Computed values

Rb$_{2}$SnSb$_{2}$ (space group Ibam, #72) / rVV10 / calculated minimum direct band gap 0.628 eV
Mg$_{2}$SnSe$_{4}$ (space group Fd$\bar{3}$m, #227), +1.6% biaxial strain in the (001) plane / HSE06 / calculated minimum direct band gap 0.467 eV / E(ε) − E(0) 2.764 meV per atom / average of the two in-plane principal stresses (tension taken as positive) 1.137 GPa